Simulation summary

## one H2 molecule on free-standing monolayer 1H-MoS2 with a vacancy of one Mo and all its six S neighbours
r2SCAN+rVV10 results
remark: r2SCAN+rVV10 missed its lab check on the few such cases measured; the molecule can also react with the sheet
physical adsorption energy (negative = energetically favorable): -0.055 eV

## one HF molecule on free-standing graphene with a 16-atom hole (four rings, fused as in pyrene) whose 10 rim atoms are replaced by O
RPBE-D3(0) on r2SCAN+rVV10 geometries results
remark: r2SCAN+rVV10 missed its lab check on the few such cases measured
physical adsorption energy (negative = energetically favorable): -0.191 eV